formula  space group  case  theory  remark  result
La₂ZnIn  P4/mmm, No. 123  (110) slab, 5.3 Å film  HSE06 hybrid DFT  doubtful: the cells may differ in a second way, such as a distortion that only some of them made, so their differences needn't come from the stated change  density of states N(E) averaged over approximately EF ± 0.2 eV 0.998 states/eV per atom
RuN2  Pnnm  Ni substituting for Ru, 1 in 8  optB86b-vdW  -  density of states N(E) averaged over approximately EF ± 0.4 eV 0.462 states/eV per atom
Ta₂VFe  Fm-3m, No. 225  (110) slab, 6.5 Å film  DFT (PBEsol)  -  work function φ 4.68 eV
Y₃GeC  Cmcm, No. 63  (100) slab, 3.7 Å film  mBEEF  doubtful: the cells may differ in a second way, such as a distortion that only some of them made, so their differences needn't come from the stated change  work function φ 2.72 eV
Sr₂IrO₃  Immm, No. 71  (100) slab, 7.3 Å film  r2SCAN meta-GGA  -  surface energy per unit area 1.23 J m⁻²
In₂Ge  Fm-3m, No. 225  (110) slab, 4.8 Å film  DFT (PBEsol)  -  surface energy per unit area 0.57 J m⁻²
InGeI3  Cmcm  (110) surface, 4.1 Å film  vdW-DF3-opt1  doubtful: the cell's symmetry or starting geometry may have kept it from a lower structure  ionization energy 6.00 eV
ScV₂  I4/mmm, No. 139  (100) slab, 7.9 Å film  PET-MAD-S 1.6 (machine-learned potential)  -  surface energy per unit area 2.10 J m⁻²